When Ti22.9Nb8.9O68.2 glass is calculated with r2SCAN+rVV10 (remark: a learned potential made the glass), the harmonic phonon specific heat at 100 K is 0.225 J/g·K, the harmonic phonon specific heat at 150 K is 0.358 J/g·K, the harmonic phonon specific heat at 200 K is 0.464 J/g·K, the harmonic phonon specific heat at 250 K is 0.544 J/g·K, the harmonic phonon specific heat at 300 K is 0.603 J/g·K and the harmonic phonon specific heat at 400 K is 0.681 J/g·K.

When germanium-arsenic-selenium glass (19 at.% Ge, 17 at.% As and 64 at.% Se) is calculated with r2SCAN+rVV10 (remark: a learned potential made the glass), the harmonic phonon specific heat at 100 K is 0.219 J/g·K, the harmonic phonon specific heat at 150 K is 0.264 J/g·K, the harmonic phonon specific heat at 200 K is 0.286 J/g·K, the harmonic phonon specific heat at 250 K is 0.298 J/g·K, the harmonic phonon specific heat at 300 K is 0.306 J/g·K and the harmonic phonon specific heat at 400 K is 0.313 J/g·K.

We ran r2SCAN+rVV10 on Si29.6Sr5.6O64.8 glass (remark: a learned potential made the glass) and found that its harmonic phonon specific heat at 100 K is 0.256 J/g·K, its harmonic phonon specific heat at 150 K is 0.385 J/g·K, its harmonic phonon specific heat at 200 K is 0.491 J/g·K, its harmonic phonon specific heat at 250 K is 0.580 J/g·K, its harmonic phonon specific heat at 300 K is 0.653 J/g·K and its harmonic phonon specific heat at 400 K is 0.766 J/g·K.

When germanium-arsenic-selenium glass (47 at.% Ge, 16 at.% As and 37 at.% Se) is calculated with r2SCAN+rVV10 (remark: a learned potential made the glass), the harmonic phonon specific heat at 500 K is 0.324 J/g·K and the harmonic phonon specific heat at 600 K is 0.326 J/g·K.

We ran r2SCAN+rVV10 on Al24.4La11.4Si3.5O60.7 glass (remark: a learned potential made the glass) and found that its harmonic phonon specific heat at 500 K is 0.642 J/g·K and its harmonic phonon specific heat at 600 K is 0.672 J/g·K.

We ran r2SCAN+rVV10 on Si24.7B12.2O54.3N8.8 glass (remark: a learned potential made the glass) and found that its harmonic phonon specific heat at 500 K is 1.03 J/g·K and its harmonic phonon specific heat at 600 K is 1.11 J/g·K.

We ran r²SCAN on amorphous Fe48P21Co17B14 (remark: a learned potential made the glass) and found that its harmonic phonon specific heat at 100 K is 0.238 J/g·K, its harmonic phonon specific heat at 150 K is 0.345 J/g·K, its harmonic phonon specific heat at 200 K is 0.410 J/g·K, its harmonic phonon specific heat at 250 K is 0.451 J/g·K, its harmonic phonon specific heat at 300 K is 0.478 J/g·K and its harmonic phonon specific heat at 400 K is 0.509 J/g·K.

When amorphous C54H26Si20 at 1.998 g/cm³ is calculated with r2SCAN+rVV10 (remark: a learned potential made the glass), the harmonic phonon specific heat at 100 K is 0.225 J/g·K, the harmonic phonon specific heat at 150 K is 0.401 J/g·K, the harmonic phonon specific heat at 200 K is 0.571 J/g·K, the harmonic phonon specific heat at 250 K is 0.728 J/g·K, the harmonic phonon specific heat at 300 K is 0.869 J/g·K and the harmonic phonon specific heat at 400 K is 1.10 J/g·K.

We ran r2SCAN+rVV10 on Hf15.5Zr12.7Sc6.2O65.6 glass (remark: a learned potential made the glass) and found that its harmonic phonon specific heat at 500 K is 0.425 J/g·K and its harmonic phonon specific heat at 600 K is 0.439 J/g·K.

When Hf36.6O43.7N19.7 glass is calculated with r2SCAN+rVV10 (remark: a learned potential made the glass), the harmonic phonon specific heat at 100 K is 0.110 J/g·K, the harmonic phonon specific heat at 150 K is 0.160 J/g·K, the harmonic phonon specific heat at 200 K is 0.199 J/g·K, the harmonic phonon specific heat at 250 K is 0.229 J/g·K, the harmonic phonon specific heat at 300 K is 0.251 J/g·K and the harmonic phonon specific heat at 400 K is 0.280 J/g·K.

When Si25.7Zr5.1Al3O66.2 glass is calculated with r2SCAN+rVV10 (remark: a learned potential made the glass; the cells have voids), the harmonic phonon specific heat at 100 K is 0.244 J/g·K, the harmonic phonon specific heat at 150 K is 0.379 J/g·K, the harmonic phonon specific heat at 200 K is 0.492 J/g·K, the harmonic phonon specific heat at 250 K is 0.586 J/g·K, the harmonic phonon specific heat at 300 K is 0.663 J/g·K and the harmonic phonon specific heat at 400 K is 0.780 J/g·K.

When amorphous Hf50W27La23 oxide is calculated with r2SCAN+rVV10 (remark: a learned potential made the glass), the harmonic phonon specific heat at 500 K is 0.341 J/g·K and the harmonic phonon specific heat at 600 K is 0.353 J/g·K.

When aluminum-yttrium-nickel glass (75 at.% Al, 13.3 at.% Y and 11.7 at.% Ni) is calculated with r²SCAN (remark: a learned potential made the glass), the harmonic phonon specific heat at 100 K is 0.320 J/g·K, the harmonic phonon specific heat at 150 K is 0.446 J/g·K, the harmonic phonon specific heat at 200 K is 0.515 J/g·K, the harmonic phonon specific heat at 250 K is 0.555 J/g·K, the harmonic phonon specific heat at 300 K is 0.579 J/g·K and the harmonic phonon specific heat at 400 K is 0.605 J/g·K.

When SiB0.127N0.139 glass (2.330 g/cc) is calculated with r2SCAN+rVV10 (remark: a learned potential made the glass), the harmonic phonon specific heat at 100 K is 0.283 J/g·K, the harmonic phonon specific heat at 150 K is 0.456 J/g·K, the harmonic phonon specific heat at 200 K is 0.589 J/g·K, the harmonic phonon specific heat at 250 K is 0.684 J/g·K, the harmonic phonon specific heat at 300 K is 0.753 J/g·K and the harmonic phonon specific heat at 400 K is 0.841 J/g·K.

When amorphous Si70Al30 oxynitride with 35% N is calculated with r2SCAN+rVV10 (remark: a learned potential made the glass), the harmonic phonon specific heat at 500 K is 0.977 J/g·K and the harmonic phonon specific heat at 600 K is 1.04 J/g·K.

We ran r²SCAN on lanthanum-calcium-titanium glass (44 at.% La, 30 at.% Ca and 26 at.% Ti) (remark: a learned potential made the glass; the alloy has partly unmixed) and found that its harmonic phonon specific heat at 100 K is 0.233 J/g·K, its harmonic phonon specific heat at 150 K is 0.262 J/g·K, its harmonic phonon specific heat at 200 K is 0.274 J/g·K, its harmonic phonon specific heat at 250 K is 0.280 J/g·K, its harmonic phonon specific heat at 300 K is 0.283 J/g·K and its harmonic phonon specific heat at 400 K is 0.287 J/g·K.

When Hf17.4Al12.8Ta4.5O65.3 glass is calculated with r2SCAN+rVV10 (remark: a learned potential made the glass), the harmonic phonon specific heat at 100 K is 0.129 J/g·K, the harmonic phonon specific heat at 150 K is 0.198 J/g·K, the harmonic phonon specific heat at 200 K is 0.257 J/g·K, the harmonic phonon specific heat at 250 K is 0.302 J/g·K, the harmonic phonon specific heat at 300 K is 0.337 J/g·K and the harmonic phonon specific heat at 400 K is 0.382 J/g·K.

We ran r2SCAN+rVV10 on amorphous Sn42Ga29In15Zn14 oxide (remark: a learned potential made the glass) and found that its harmonic phonon specific heat at 500 K is 0.480 J/g·K and its harmonic phonon specific heat at 600 K is 0.496 J/g·K.

We ran r2SCAN+rVV10 on Al27.9Na11.4Si4.4O56.3 glass (remark: a learned potential made the glass) and found that its harmonic phonon specific heat at 500 K is 1.03 J/g·K and its harmonic phonon specific heat at 600 K is 1.08 J/g·K.

When HZO glass (Zr:Hf = 90:10) is calculated with r2SCAN+rVV10 (remark: a learned potential made the glass), the harmonic phonon specific heat at 100 K is 0.164 J/g·K, the harmonic phonon specific heat at 150 K is 0.260 J/g·K, the harmonic phonon specific heat at 200 K is 0.335 J/g·K, the harmonic phonon specific heat at 250 K is 0.390 J/g·K, the harmonic phonon specific heat at 300 K is 0.430 J/g·K and the harmonic phonon specific heat at 400 K is 0.480 J/g·K.

We ran r2SCAN+rVV10 on Hf20.5Al15.4O64.1 glass (remark: a learned potential made the glass) and found that its harmonic phonon specific heat at 500 K is 0.426 J/g·K and its harmonic phonon specific heat at 600 K is 0.444 J/g·K.

We ran r2SCAN+rVV10 on Hf21.4Y14.3O64.3 glass (remark: a learned potential made the glass) and found that its harmonic phonon specific heat at 500 K is 0.368 J/g·K and its harmonic phonon specific heat at 600 K is 0.379 J/g·K.

When germanium-tellurium-selenium glass (14 at.% Ge, 38 at.% Te and 48 at.% Se) is calculated with r2SCAN+rVV10 (remark: a learned potential made the glass), the harmonic phonon specific heat at 500 K is 0.254 J/g·K and the harmonic phonon specific heat at 600 K is 0.256 J/g·K.

When amorphous In92Hf8 oxide is calculated with r2SCAN+rVV10 (remark: a learned potential made the glass), the harmonic phonon specific heat at 100 K is 0.159 J/g·K, the harmonic phonon specific heat at 150 K is 0.230 J/g·K, the harmonic phonon specific heat at 200 K is 0.283 J/g·K, the harmonic phonon specific heat at 250 K is 0.322 J/g·K, the harmonic phonon specific heat at 300 K is 0.349 J/g·K and the harmonic phonon specific heat at 400 K is 0.382 J/g·K.